## amorphous InGaZnO4 (a-InGaZnO4), O atom (bonded to 1 In, 1 Ga and 2 Zn; 2.53 Å from the defect) at interstitial H (charge +1; as a hydroxyl; nearest metals Ga at 2.4 Å, Zn at 2.5 Å, Zn at 2.7 Å, Zn at 2.8 Å and Ga at 2.9 Å)
r2SCAN results
remark: not checked against measurements; a learned potential made the glass; includes a lasting rearrangement of the glass; without the cell's charged background, about 0.2 eV higher per unit of positive charge; with the core hole its sign may differ
initial-state oxygen 1s core-electron binding energy minus its mean value in the film without defects: -0.13 eV
initial-state O 1s core-level binding energy shift relative to the same atom in the defect-free structure: 0.00 eV